First-principles data

the surface reaction HCOOH* → COOH* + H* over Ru(10-15) at a Me-amd coverage of 2.4 per nm² (1.69 nm² cell, Me-amd: N,N'-dimethylacetamidinate) was studied in harmonic transition-state theory on optB88-vdW//rev-vdW-DF2 (remark: the same calculation in rev-vdW-DF2 missed its lab check on clean surfaces' barriers; no saddle, as the path falls straight to the products), where its log₁₀ of the forward rate constant k_f (s⁻¹) at 200 °C equals 11.0, its log₁₀ of the forward rate constant k_f (s⁻¹) at 300 °C equals 11.1, its log₁₀ of the forward rate constant k_f (s⁻¹) at 400 °C equals 11.2 and its log10 of the reverse reaction rate per site in s⁻¹ at unit coverages and 300 °C equals 2.8.
the reaction Rh(C2H4)2(Cp)* → Rh(C2H4)2* + (Cp)* on Rh(211) precovered with 11.2 H per nm² (1.78 nm² surface supercell) was studied in harmonic transition-state theory on r2SCAN+rVV10//rev-vdW-DF2 (remark: the same calculation in rev-vdW-DF2 missed its lab check on clean surfaces' barriers; an adsorbate's ring lies on the surface, and has nearly left its metal; an adsorbed state may be short-lived; no saddle, as the path falls straight to the products; the slab's lower magnetic state isn't used; may be too fast, as any rise to the separated fragments isn't counted), where its log₁₀ of the forward rate constant k_f (s⁻¹) at 200 °C equals 12.5, its log₁₀ of the forward rate constant k_f (s⁻¹) at 300 °C equals 12.6 and its log₁₀ of the forward rate constant k_f (s⁻¹) at 400 °C equals 12.8.